First-principles data

methylated a-SiO2 representing SiOCH, with surface densities of 2.8 nm⁻² for Si-CH3 and 1.4 nm⁻² for OH, reaction O-H* + MoO2Cl2 → O-MoO2Cl* + HCl at a full inhibitor layer of acetylacetone (enol) (bound by Hacac + OH* → C5H7O2* + H2O; 0.7 per nm²), in-plane cell area 1.45 nm², pressure of the gas 10 Pa by transition-state theory on ωB97M-V//r²SCAN+rVV10 (remark: not checked against measurements; one patch of a glass that a learned potential made; the slab may have a lower form; with estimated vibrations) -> log10 of the net rate per site in s⁻¹ at 250 °C, ignoring competing reactions -14.4, log10 of the net rate per site in s⁻¹ at 400 °C, ignoring competing reactions -11.2, log10 of the net rate per site in s⁻¹ at 550 °C, ignoring competing reactions -9.2
clean ruthenium (0001) surface, reaction Ru(EtCp)2 → C14H17Ru* + H* (by C-H scission; Ru(EtCp)2 = bis(ethylcyclopentadienyl)ruthenium) at a full inhibitor layer of methoxytrimethylsilane (bound by SiMe3(OMe) → SiC4H11O* + ½ H2; 2.5 per nm²), less one molecule per cell,, in-plane cell area 1.57 nm², pressure of the gas 10 Pa by transition-state theory on rev-vdW-DF2//r²SCAN+rVV10 (remark: not checked against measurements; a higher saddle may lie on the way; assumes that the H is carried off; with estimated vibrations) -> log10 of the net rate per site in s⁻¹ at 150 °C, ignoring competing reactions 0.3, log10 of the net rate per site in s⁻¹ at 250 °C, ignoring competing reactions -0.1, log10 of the net rate per site in s⁻¹ at 350 °C, ignoring competing reactions -0.3
amorphous HfO2 film surface with an areal OH density of 6.7/nm², reaction O-H* + Hf(MeCp)2Me(OMe) → O-Hf(MeCp)2Me* + MeOH (Hf(MeCp)2Me(OMe) = methoxo(methyl)bis(methylcyclopentadienyl)hafnium), in-plane cell area 1.19 nm², pressure of the gas 10 Pa by transition-state theory on rev-vdW-DF2//r²SCAN+rVV10 (remark: this method missed its lab check on sticking probabilities; a lower path may exist; one patch of a glass that a learned potential made) -> log10 of the net rate per site in s⁻¹ at 150 °C, ignoring competing reactions 0.2, log10 of the net rate per site in s⁻¹ at 250 °C, ignoring competing reactions -0.4, log10 of the net rate per site in s⁻¹ at 350 °C, ignoring competing reactions -0.9, log10 of the net rate per site in s⁻¹ at 450 °C, ignoring competing reactions -1.3
non-crystalline Si3N4 with 4.3 surface NH2 and 4.3 surface NH per square nanometer, reaction RuO4 → RuO4* (in which the surface's Si-N bond parts) at a full inhibitor layer of butanoic acid (bound by nPrCOOH + NH2* → C4H7O2* + NH3; 4.3 per nm²), less one molecule per cell,, in-plane cell area 1.16 nm², pressure of the gas 10 Pa by transition-state theory on optB88-vdW//r²SCAN+rVV10 (remark: not checked against measurements; from a constrained structure, not a true saddle; its edge-sharing tetrahedra may be unusually reactive; one patch of a glass that a learned potential made; other bonds change too; the final products' energy is unknown; the slab has a lower form; with estimated vibrations) -> log10 of the net rate per site in s⁻¹ at 150 °C, ignoring competing reactions -48.6, log10 of the net rate per site in s⁻¹ at 250 °C, ignoring competing reactions -39.2, log10 of the net rate per site in s⁻¹ at 350 °C, ignoring competing reactions -32.7
clean tungsten (110) surface, reaction MoCl5 → MoCl4* + Cl* at a full inhibitor layer of aniline (bound by aniline → C6H6N* + ½ H2; 2.0 per nm²), less one molecule per cell,, in-plane cell area 1.48 nm², pressure of the gas 10 Pa by transition-state theory on optB88-vdW//r²SCAN+rVV10 (remark: not checked against measurements; the product can fall back, so it assumes a further step that takes 1 s; with estimated vibrations) -> log10 of the net rate per site in s⁻¹ at 250 °C, ignoring competing reactions 1.2, log10 of the net rate per site in s⁻¹ at 400 °C, ignoring competing reactions 1.1, log10 of the net rate per site in s⁻¹ at 550 °C, ignoring competing reactions 1.1
Cu2O(100) with 5.6 bridging OH per nm² (a model of copper's native oxide), reaction O-[C3H9Si]* + Ru(EtCp)2 → O-Ru(EtCp)* + [C3H9Si]EtCp (Ru(EtCp)2 = bis(ethylcyclopentadienyl)ruthenium) at a full inhibitor layer of (dimethylamino)trimethylsilane (bound by SiMe3(NMe2) + H* → SiC3H9* + C2H7N; 2.8 per nm²), 1.43 nm² cell, gas at 10 Pa by transition-state theory on optB88-vdW//r²SCAN+rVV10 (remark: not checked against measurements; from a constrained structure, not a true saddle; the final products' energy is unknown; with estimated vibrations) -> log10 of the net rate per site in s⁻¹ at 150 °C, ignoring competing reactions -58.5, log10 of the net rate per site in s⁻¹ at 250 °C, ignoring competing reactions -47.4, log10 of the net rate per site in s⁻¹ at 350 °C, ignoring competing reactions -39.8
clean molybdenum (110) surface, reaction HfCp(OMe)3 → C8H13HfO3* + H* (by C-H scission; HfCp(OMe)3 = (cyclopentadienyl)trimethoxohafnium), in-plane cell area 1.12 nm², pressure of the gas 10 Pa by transition-state theory on r²SCAN+rVV10 (remark: this method missed its lab check on sticking probabilities) -> log10 of the net rate per site in s⁻¹ at 150 °C, ignoring competing reactions 4.1, log10 of the net rate per site in s⁻¹ at 250 °C, ignoring competing reactions 4.1, log10 of the net rate per site in s⁻¹ at 350 °C, ignoring competing reactions 4.1, log10 of the net rate per site in s⁻¹ at 450 °C, ignoring competing reactions 4.0
amorphous Al2O3 film surface with an areal OH density of 7.2/nm², reaction O-H* + MoCp2H2 → O-MoH2(C5H5)* + CpH (MoCp2H2 = bis(cyclopentadienyl)dihydridomolybdenum) at a full inhibitor layer of (dimethylamino)trimethylsilane (bound by SiMe3(NMe2) + H* → SiC3H9* + C2H7N; 2.7 per nm²), in-plane cell area 1.11 nm², pressure of the gas 10 Pa by transition-state theory on r²SCAN+rVV10 (remark: not checked against measurements; from a constrained structure, not a true saddle; one patch of a glass that a learned potential made; the final products' energy is unknown; the slab has a lower form; with estimated vibrations) -> log10 of the net rate per site in s⁻¹ at 150 °C, ignoring competing reactions -47.0, log10 of the net rate per site in s⁻¹ at 250 °C, ignoring competing reactions -38.2, log10 of the net rate per site in s⁻¹ at 350 °C, ignoring competing reactions -32.2
clean copper (111) surface, reaction SiH3(NiPr2) → C6H16NSi* + H* (by C-H scission; SiH3(NiPr2) = (diisopropylamino)silane) at a full inhibitor layer of butanethiol (bound by BuSH → C4H9S* + ½ H2; 6.1 per nm²), less one molecule per cell,, in-plane cell area 1.48 nm², pressure of the gas 10 Pa by transition-state theory on r²SCAN+rVV10 (remark: not checked against measurements; a by-product's leaving isn't counted; assumes that the H is carried off; other bonds change too; with estimated vibrations) -> log10 of the net rate per site in s⁻¹ at 150 °C, ignoring competing reactions -27.3, log10 of the net rate per site in s⁻¹ at 250 °C, ignoring competing reactions -22.3, log10 of the net rate per site in s⁻¹ at 350 °C, ignoring competing reactions -18.9
pristine (100) surface of TiN, reaction Ru(chd)(CO)3 → Ru(chd)(CO)2* + CO* (Ru(chd)(CO)3 = tricarbonyl(1,3-cyclohexadiene)ruthenium) at a full inhibitor layer of butanal (bound by butanal → C4H7O* + ½ H2; 5.6 per nm²), in-plane cell area 1.78 nm², pressure of the gas 10 Pa by transition-state theory on r²SCAN+rVV10 (remark: not checked against measurements; a structure isn't fully relaxed; from a constrained structure, not a true saddle; its electronic state is in doubt; the final products' energy is unknown; with estimated vibrations) -> log10 of the net rate per site in s⁻¹ at 150 °C, ignoring competing reactions -59.4, log10 of the net rate per site in s⁻¹ at 250 °C, ignoring competing reactions -48.6, log10 of the net rate per site in s⁻¹ at 350 °C, ignoring competing reactions -41.2